Within r2SCAN+rVV10, TeSe2 [#5] is found to have an enthalpy of formation of -0.01 eV/atom.
Within DFT-HSE06, Cu2GaBSe4 [I-4] is found to have an enthalpy of formation of -0.43 eV/atom.
Within DFT-r2SCAN, ZrAuZn2 [Fm-3m] is found to have an enthalpy of formation of -0.32 eV/atom.
CuAl2AsSe2 [#119] was studied in HSE06+D3, where its enthalpy of formation equals -0.67 eV/atom.
Within DFT-r2SCAN, TbDy3Al8 [#160] is found to have an enthalpy of formation of -0.59 eV/atom.
Within DFT-r2SCAN, Ba24Pt3Ti20SnO72 [#156] is found to have an enthalpy of formation of -3.16 eV/atom.
Within r2SCANh, NaLa20Ag3S32 [#82] is found to have an enthalpy of formation of -2.35 eV/atom.
Within r2SCAN+rVV10, Th2Pd [#140] is found to have an enthalpy of formation of -0.51 eV/atom.
Within DFT-r2SCAN, CuZr4Te8 [#216] is found to have an enthalpy of formation of -0.95 eV/atom.
La4PtCu3 [#6] was studied in DFT-r2SCAN, where its enthalpy of formation equals -0.44 eV/atom.
CdAlSbS [#160] was studied in r2SCAN+rVV10, where its enthalpy of formation equals -0.56 eV/atom.
ordered Mg0.8Hg0.2Se [#119] was studied in r2SCAN+rVV10, where its enthalpy of formation equals -1.20 eV/atom.
Within DFT-r2SCAN, Ag3In [#225] is found to have an enthalpy of formation of -0.04 eV/atom.
Within r2SCAN+rVV10, Na6Hf2O7 [#2] is found to have an enthalpy of formation of -2.57 eV/atom.
Ba15Hf16GeO48 [R3m] was studied in DFT-PBEsol, where its enthalpy of formation equals -3.36 eV/atom.
Within r2SCAN+rVV10, SrAc5Te8 [#82] is found to have an enthalpy of formation of -1.93 eV/atom.
Within DFT-r2SCAN, GaSiTe [#166] is found to have an enthalpy of formation of -0.27 eV/atom.
PrNi2Si2 [I4/mmm] was studied in DFT-r2SCAN, where its enthalpy of formation equals -0.80 eV/atom.
Within r2SCAN+rVV10, Ta4SiTe4 [#55] is found to have an enthalpy of formation of -0.57 eV/atom.
Ti3NbC2 [R-3m] was studied in DFT-r2SCAN, where its enthalpy of formation equals -0.67 eV/atom.
CaSi4O9 [#188] was studied in DFT-r2SCAN, where its enthalpy of formation equals -3.03 eV/atom.
Within DFT-r2SCAN, Rb2Cd5As4 [#63] is found to have an enthalpy of formation of -0.41 eV/atom.
Within r2SCAN+rVV10, FeSn16(BF4)7F28 [#8] is found to have an enthalpy of formation of -2.69 eV/atom.
Sc3IrO7 [#20] was studied in DFT-r2SCAN, where its enthalpy of formation equals -2.83 eV/atom.